Calculated properties

Formula	Symmetry	System	Method	Remark	Result
gaseous ZnCl2(NHMe2)	-	name: dichloro(dimethylamine)zinc	binary-encounter-Bethe (BEB) theory on G0W0 levels//ωB97X-D3(BJ)	not checked against measurements	electron-impact TICS at 12 eV 0.544 Å²; electron-impact TICS at 15 eV 2.51 Å²; electron-impact TICS at 20 eV 6.21 Å²; electron-impact TICS at 30 eV 11.7 Å²; electron-impact TICS at 50 eV 16.4 Å²; electron-impact TICS at 70 eV 17.5 Å²
InGaZnO4	P2/m	Al on Zn's site next to a vacancy of In, with its cations ordered, on the In site with 6 O neighbours at a mean 2.19 Å, net spin 2 μB at charge 0 and 1 μB at charge -1	HISS	one charge is never the lowest (negative U); the same atoms are lower as another defect; the spin is unsure; such values missed their lab check	PL FWHM (0 K, electron capture, initial charge 0) 0.54 eV
α-cristobalite SiO2(101) with 4.9 single silanols per nm²	-	band of the antisymmetric deformation of CH3 bonded to Si (6 modes per cell) at the reacting site before the step O-SiMe3* + Sn(NMe2)4 → O-Sn(NMe2)3* + SiMe3(NMe2) (earlier: SiMe3(NMe2) binds at O-H and loses NMe2 as HNMe2), 1.6 nm² cell	PBEsol	not checked against measurements; rough, from few k-points	IR intensity per cell summed over both in-plane directions 6.3 km/mol
SiMe3Cl adsorbed on fluorinated monoclinic ZrO2(001), with 7.5 bridging F per nm²	-	coverage 0.93 per nm², reacted: split into SiC3H9 (on O) and Cl (on Zr), 1 Si-Cl bond opened	RPBE-D3//r2SCAN+rVV10	not checked against measurements; other products may be lower	reactive adsorption energy from the gas (negative if exothermic) -0.85 eV
Fe_1 on W(211)	-	-	PBEsol	-	d_min(adatom–W) at the lowest-energy adsorption site 2.36 Å; Δz from the clean surface's topmost atom, at the most stable binding site 1.02 Å; Bader partial charge at the energetically preferred site -0.13 e; magnitude of the Hirshfeld atomic spin population N↑ − N↓ of the adatom at the minimum-energy site 2.43 μ_B
rutile GeO2	P42/mnm, no. 136	Ga replacing Ge, charge 0, spin 1/2, about Cs symmetry, nucleus: O with 3 Ge at 1.86 to 1.92 Å, 2.66 Å from the atom with the most spin, mean of 2 alike	DD-PBE0 on HSE06 geometries	-	isotropic part of the ¹⁷O hyperfine tensor -1.54 MHz; anisotropic ¹⁷O hyperfine coupling constant b (A∥ = a + 2b) -3.92 MHz; ¹⁷O quadrupole coupling constant 7.58 MHz; Voronoi atomic spin population ρ 0.018 electrons
CH4 adsorbed on Mo(321) precovered with 7.2 CH3 per nm²	-	1.11 nm² cell	optB88-vdW//rev-vdW-DF2	the same calculation in rev-vdW-DF2 missed its lab check on clean surfaces; the search may have missed a lower arrangement of the layer	adsorption energy E_ads (negative = bound) -0.26 eV; adsorption energy penalty vs. the clean surface (positive = weaker binding) -0.02 eV
reaction Co(iPr-amd)2* → Co(CH3CH(CH3)NC(CH2)NCH(CH3)CH3)(iPr-amd)* + H* on Si-terminated CoSi2(111) precovered with 6.1 H per nm²	-	1.49 nm² cell, iPr-amd: N,N'-diisopropylacetamidinate	r2SCAN+rVV10//rev-vdW-DF2	the same calculation in rev-vdW-DF2 missed its lab check on clean surfaces' barriers; any barrier to entering the layer is left out; may be bound too weakly, as this method favours another spin	Ea,app (from the gas-phase reactant) -1.08 eV
Ge(100)-(2×1):H,SH in which every dimer carries one SH and one H and every SH sits on the same side of the row	-	etch step (*Ge)2(*GeH)Ge(SH) + H2O(g) + H2O(g) → (*Ge)2Ge(OH)(SH) + *GeH2 + H2O(g) (H2O breaking the Ge-Ge dimer bond, with a second H2O as the proton's relay), one Ge atom whose starting neighbours are S at 2.26, Ge at 2.45, Ge at 2.46 and Ge at 2.50 Å, A = 1.28 nm²	r2SCAN+rVV10	-	new Ge–O bond length in the product 1.81 Å; new Ge–H bond length in the product 1.53 Å
monoclinic HfO2	P21/c	Mg on Hf's site next to a vacancy of O, on the O site with 3 Hf neighbours at a mean 2.08 Å, net spin 1 μB at charge +1 and 0 μB at charge 0	DD-r2SCAN	one charge is never the lowest (negative U); such values missed their lab check	ħΩ (charge +1, +1/0 configuration coordinate) 29 meV; Franck–Condon energy EFC in final charge state 0, from the ground-state geometry of initial charge state +1 1.60 eV; Huang-Rhys parameter for charge state 0, from the relaxed geometry of charge state +1 44; ħΩ (charge 0, +1/0 configuration coordinate) 33 meV; PL FWHM (0 K, electron capture, initial charge +1) 0.59 eV
AlN(10-10), with one OH on each top Al and one H on each top N	-	reaction O-H* + InMe3 → O-InMe2* + CH4 (first ligand exchange), 0.93 nm² cell	transition-state theory on r2SCAN+rVV10	this method missed its lab check on barriers	log10[k(400 °C)/s⁻¹], starting from the adsorbed state 9.3
Si3H8(ad) → SiH3SiHSiH3(ad) + H(ad) on RuSi(110) (CsCl prototype, Ru/Si-terminated) with CO precoverage 6.2 nm⁻²	-	surface cell area 0.97 nm²	rev-vdW-DF2	not checked against measurements; it may split as it lands; an adsorbed state may be short-lived	reaction energy for separately adsorbed reactants and products -0.12 eV